Hf0.5Zr0.5O2 (polar orthorhombic, Pca2_1) co-doped with La on 6.25% and Ti on 3.12% of cation sites, with charge-compensating vacancies on 1.56% of the O sublattice (stress-free, one quasi-random Zr15Hf14La2TiO63 cell) was studied in PBEsol, where its ⟨ε^S⟩, static relative permittivity equals 26.6, its long-axis (a) static dielectric constant, strain-clamped equals 23.2, its static dielectric tensor component ε22 at constant strain equals 28.2 and its ε33^S (static, polar axis c) equals 28.3.
the gas-phase dissociative ionization e⁻ + Et2S2 → CH3CH2S⁺ (rearranged) + CH3CH2S + 2 e⁻ (parent molecule: diethyl disulfide) was studied in ωB97M-V//ωB97X-D3(BJ) (remark: not checked against measurements), where its 0 K thermochemical limit for the reaction equals 9.91 eV.
Within HSE06 on r²SCAN geometries, an O atom (bonded to 2 In, 1 Ga and 1 Zn at 1.91 to 2.42 Å) in a-InGaZnO4 (low density, 5.53 g/cc) (defect-free, quenched sample 7) (remark: such values missed their lab check; a learned potential made the glass; the sign means little, as η is near 1) is found to have a ¹⁷O C_Q of -2.79 MHz.
interstitial O in amorphous In-Ga-Zn oxide (In:Ga:Zn = 3:2:1) (at a site where it rests at charge 0 as a peroxide ion, with O bonded to Ga at 1.86 Å, In at 2.18 Å, and O bonded to Ga at 2.16 Å, In at 2.17 Å, Fermi level at the conduction band minimum, against ½O2) was studied in DD-PBE0 (remark: a learned potential made the glass; not checked against measurements, and a related check on crystals missed; one site in one model), where its defect formation energy, q = 0 equals 0.57 eV and its defect formation energy, q = -2 equals -1.31 eV.
Within r²SCAN, polar o-ZrO2 with 3.12% of the cations replaced by Ca and 1.56% of the O sites left vacant as compensation ((001) film at -3% biaxial strain, one quasi-random Zr31CaO63 cell, lowest unconstrained path found for polarization reversal in 32 formula units) (remark: not checked against measurements; the path passes a structure below both polar states) is found to have an energy barrier to polarisation reversal, ΔEb of 20.6 meV per formula unit.
an N dangling bond (backed by two Ga and one Al) near the interface of Si3N4 on the polar faces of Al0.25Ga0.75N (1.0 Å into the Al0.25Ga0.75N from interface 2, the N face, (000-1), of Al0.25Ga0.75N against Si3N4) was studied in r²SCAN (remark: one site in one model; a metastable level in HSE06; the defect moves or rebonds away from this site; a nearby site is lower; a lower state of another sort isn't counted; the same calculation in HSE06 failed its lab check on Si and SiC), where its thermodynamic charge transition level ε(0/-1) referenced to the Al0.25Ga0.75N valence band maximum equals 0.63 eV.
Si on Ga's site next to interstitial H in wurtzite GaN (P63mc) (charge 0, Cs symmetry, local vibrational mode: the 9th highest of 11, in a phonon gap) was studied in r²SCAN (remark: its lab check passed, but had no case like this), where its Δω_harm (²⁸Si→³⁰Si at defect Si) equals -6.6 cm^-1.
Within HSE06 ΔSCF on r²SCAN+rVV10 geometries, an N atom (in C9H24N3Zr; bonded to 2 C and Zr, and to Si of the surface) of reacted Zr(NEtMe)4 (split into C9H24N3Zr (on O and Si) and C3H8N (on Si)) on dehydrated amorphous SiO2 surface exposing strained silicon atoms and bearing 1.4 free OH groups per square nanometer (coverage 0.69 per nm²) (remark: its lab check passed, but had no case like this; one small patch, and a learned potential made the glass; the surface is metastable, as it has a lower form; other products may be lower) is found to have a N 1s core ionization energy (relative to the vacuum level of the surface with no adsorbate, calibrated using one experimental peak) of 404.77 eV.
an isolated system of one neutral krypton atom and one neutral rhenium atom (lowest electronic state found, relative to the separate atoms) was studied in scalar-relativistic r²SCAN (remark: not checked against measurements; lacks spin-orbit coupling, which matters here), where its V(r = 3 Å) equals 0.235 eV, its V(r = 3.25 Å) equals 0.119 eV, its V(r = 3.5 Å) equals 0.057 eV and its V(r = 3.75 Å) equals 0.023 eV.
Within r²SCAN+rVV10, perovskite SrTiO3 with 6 Y for Sr and 6 Al for Ti in 8 formula units (one quasi-random cell, stress-free, space group Pm, pseudocubic axes a ≤ b ≤ c) (remark: not checked against measurements; omits the quantum motion that keeps real SrTiO3 non-polar; includes local shifts around the defects) is found to have an average polar displacement of Ti along a of 0.000 Å, a mean Ti polar displacement along the b axis of 0.019 Å, a mean Ti polar displacement along the c axis of 0.004 Å and an ionic polarisation using formal charges of 1.4 μC cm⁻².
gaseous TaF5(py) (name: pentafluoro(pyridine)tantalum) was studied in ωB97M-V without VV10//ωB97X-D3(BJ) (remark: not checked against measurements), where its mean static electronic polarizability volume α′ equals 15.3 Å3.
Ru migration by the vacancy mechanism in Ag (Fm-3m) (path: the lowest for long-range travel, on Ag's site, paired with a vacancy of Ag) was studied in RPBE (remark: a rival form or path lies close; the same calculation in PBEsol missed its lab check), where its volume of migration, defined as +∂Em/∂p equals 4.8 Å3, its lowest slope of migration energy vs. tensile biaxial strain in the (111) plane among hop orientations equals -26 meV/%, its biaxial strain sensitivity of the activation energy for migration, (111) plane, tension positive, signed maximum over orientations equals -26 meV/%, its smallest signed change in migration barrier per unit tensile strain over all orientations, uniaxial stress along [100] equals -62 meV/% and its max. dE_m/dε over orientations (uniaxial stress ∥ [100], tensile ε > 0) equals 26 meV/%.
the gas-phase reaction Rh(EtCp)(CO)2 → Rh(CO)2 + EtCp was studied in ωB97M-V//PBE0-D3(BJ) (remark: not checked against measurements; unsure, as CCSD(T) disagrees), where its BDE_298 equals 363.7 kJ/mol, its Gibbs free energy of reaction at 298 K and 1 bar equals 302 kJ/mol, its Gibbs free energy of reaction at 500 K and 1 bar equals 258 kJ/mol and its Gibbs free energy of reaction at 700 K and 1 bar equals 215 kJ/mol.
The point defect Li_Ga in zinc blende GaAs (#216) (charge -2, atom: As with 3 Ga at 2.40 to 2.41 Å and 1 Li at 2.42 Å, 2.4 Å from the defect) was studied in HSE06 ΔSCF on r²SCAN geometries (remark: such values missed their lab check; one k-point can split like atoms by about 0.3 eV), where its As 3d core-electron binding energy shift (ΔCEBE) relative to the pristine lattice equals -1.09 eV.
Within r²SCAN ΔSCF on r²SCAN+rVV10 geometries, an O atom (in C3H8AlO2; bonded to H and Al) of the adsorbed product of the step O-AlMe(OiPr)* + H2O → O-Al(OH)(OiPr)* + CH4 (earlier: AlMe2(OiPr) monomer binds at O-H and loses Me as CH4) on hydroxylated α-Al2O3(0001) slab carrying 15.3 bridging OH groups per square nanometer of surface (coverage 0.73 per nm²) (remark: not checked against measurements; the product may have lower forms) is found to have an O 1s binding energy shift relative to O bonded to 2 H in gas-phase H2O of -4.58 eV, an initial-state contribution to the O 1s core-level shift relative to O bonded to 2 H in gas-phase H2O of -2.35 eV and a final-state contribution to the O 1s core-level shift relative to O bonded to 2 H in gas-phase H2O of -2.23 eV.
Within CCSD(T)//ωB97X-D3(BJ), the gas-phase dissociative electron attachment e⁻ + Bi(OMe)2 → Bi(OMe)⁻ + OCH3 (remark: not checked against measurements) is found to have a 0 K thermochemical limit for the reaction of 0.97 eV.
An O atom (bonded to 3 Ga; 3.13 Å from the defect) at an O vacancy holding one H (charge +1; as H on metal; the missing O was bonded to 3 Ga; nearest metals Ga at 1.7 Å, Ga at 1.8 Å, Ga at 2.2 Å, Ga at 3.5 Å and Ga at 3.5 Å) in amorphous gallium-zinc oxide (5:1 Ga:Zn) was studied in LAK on r²SCAN geometries (remark: such values missed their lab check; a learned potential made the glass), where its ¹⁷O C_Q equals 5.35 MHz.
PH3 on H-terminated Si(111), all top-layer Si dangling bonds capped by H (coverage 0.87 per nm², intact) was studied in HSE06-D3//r²SCAN+rVV10 (remark: not checked against measurements), where its E_slab+ads − E_slab − E_ads,free equals -0.20 eV.
Within LDA on r²SCAN+rVV10 geometries, a free-standing (011)-oriented film of polar orthorhombic HfO2 (Pmn21, 5 cation layers thick) (indexed on a 3.4 × 5.1 × 3.8 Å cell, 1×2 cell, with 1 × (O²⁻ added on the positive face and O²⁻ taken off on the negative face) per 87 Å² cell) (remark: not checked against measurements; includes the effect of the field from its faces' net charge; it may have no barrier to the lower form; only metastable) is found to have a surface excess energy per unit area relative to the parent crystal, averaged over both sides of 1.471 J/m2 and a relative energy with the bulk monoclinic (P21/c) phase set to zero of 499.9 meV per cation.
Within r²SCAN+rVV10//rev-vdW-DF2, the reaction Ru(cyclo[CH2CHCHCHCHCH])(PhEt)* → Ru(PhEt)* + cyclo[CH2CHCHCHCHCH]* on Ru(10-15) (PhEt: ethylbenzene) (remark: the same calculation in rev-vdW-DF2 missed its lab check; the barrier may be far too high, as the path may not begin at the reactant's lowest pose; no saddle, as the path falls straight to the products) is found to have a barrier along the proposed path, relative to the adsorbed reactant of 0.62 eV.
Within LDA on PBEsol geometries, randomly placed Al vacancies in RuAl (Pm-3m) (2.8 per 100 lattice sites, or 6% of the Al sites) (remark: run without spin, though such a defect may be magnetic) is found to have a DOS at EF of 0.84 states/(eV atom).
MoCl5 adsorbed on a full inhibitor layer of benzotriazole (bound by benzotriazole → C6H4N3* + ½ H2; 5.0 per nm²) on bare TiN(100) surface (1.78 nm² cell) was studied in r²SCAN+rVV10 (remark: its electronic state is in doubt; the adsorbed precursor is ionized, so this holds only at about one per cell), where its nearest-neighbor distance from the molecule's Mo to inhibitor H equals 3.20 Å, its precursor Mo height relative to the top of the undisturbed layer (highest heavy atom) equals 3.2 Å and its net Bader charge on the adsorbed molecule equals -0.62 e.
Within r²SCAN+rVV10//rev-vdW-DF2, the reaction Ir(EtCp)(cod)* + O* → Ir(EtCp)* + cyclo[CH(O)CH2CH2CHCHCH2CH2CH]* on Ir(111) (cod: 1,5-cyclooctadiene) (remark: this method puts whole depositions too far uphill) is found to have a reaction energy at infinite separation of the adsorbed species of -2.30 eV.
Within r²SCAN, interstitial Cu in OH-containing a-SiO2 at one OH group per six Si (charge 0, mean over cells) (remark: not checked against measurements; the glass is a bond-switching model; a lower path may be missing) is found to have a ΔE‡ for 10 Å migration from the lowest-energy site of 1.69 eV.